r²SCAN run on underdense amorphous InGaZnO4 of density 5.53 g/cm³, O atom (bonded to 1 In, 1 Ga and 1 Zn; 3.37 Å from the defect) at interstitial H (charge +1; as a hydroxyl; nearest metals Zn at 2.4 Å, Ga at 2.5 Å, Ga at 2.5 Å, In at 2.6 Å and In at 3.0 Å) (remark: such values missed their lab check; a learned potential made the glass) finished: ¹⁷O quadrupole coupling constant (C_Q) = 6.06 MHz, EFG asymmetry parameter η = 0.50
DD-RSH-CAM run on inverse spinel zinc orthostannate in P4122, Bi replacing Zn, substitutional on Wyckoff letter c (multiplicity 4), oxygen coordination number 4, mean neighbour distance 1.99 Å finished: zero-phonon line (ZPL) for electron capture at q = +2 = 2.97 eV, d_FC (electron capture, initial charge state +2) = 0.86 eV, mean energy of the phonons coupled to electron capture by a center of charge +2 = 76 meV, Huang–Rhys factor (lower bound) for electron capture in the +2 charge state = 11.3, classical electron capture barrier for charge state +2 = 1.29 eV, peak photon energy emitted if electron capture by the +2 charge state is radiative = 2.11 eV